rearranged form of amorphous SiO2 with OH, then modified (added HF: 0.7 per nm²), recoil ejection of F from the surface, 1.45 nm² slab at 0 K, F launched at 9.178 eV along the outward normal from 1.47 Å below the top atom, 1 bond to substrate Si, single run by r2SCAN molecular dynamics (remark: a learned potential made the glass) => kinetic energy of F along the surface normal at t = 5.75 fs 7.61 eV, kinetic energy of F along the surface normal at t = 12.3 fs 5.39 eV, kinetic energy of F along the surface normal at t = 18.69 fs 3.88 eV, kinetic energy of F along the surface normal at t = 27.52 fs 2.70 eV, kinetic energy of F along the surface normal at t = 38.02 fs 2.08 eV, kinetic energy of F along the surface normal at t = 50.02 fs 1.78 eV
clean Si(100)-p(2×2) buckled-dimer surface after addition of 10.2 F atoms per nm², recoil ejection of F from the surface, 6.874 eV F recoil perpendicular to and away from the surface, outermost site, 1 F–Si surface bond, cell area 1.18 nm², 0 K, one run by r2SCAN molecular dynamics => kinetic energy of F along the surface normal at t = 6.77 fs 5.12 eV, kinetic energy of F along the surface normal at t = 15.04 fs 3.12 eV, kinetic energy of F along the surface normal at t = 25.81 fs 1.76 eV, kinetic energy of F along the surface normal at t = 37.34 fs 1.13 eV, kinetic energy of F along the surface normal at t = 54.46 fs 0.77 eV
(110)-oriented tungsten with 1.2 × 10¹⁴ fluorine atoms/cm² added to its bare surface, recoil ejection of F from the surface, PKA: outermost F with 2 F–W bonds to the surface, E_PKA = 5.294 eV, direction: outward normal, cell: 0.85 nm², temperature: 0 K, one trajectory by r2SCAN molecular dynamics (remark: the fragment may still share charge with the slab where its flight was stopped) => kinetic energy of F along the surface normal at t = 7.59 fs 4.30 eV, kinetic energy of F along the surface normal at t = 16.44 fs 2.90 eV, kinetic energy of F along the surface normal at t = 25.37 fs 2.01 eV, kinetic energy of F along the surface normal at t = 38.54 fs 1.28 eV, kinetic energy of F along the surface normal at t = 54.14 fs 1.04 eV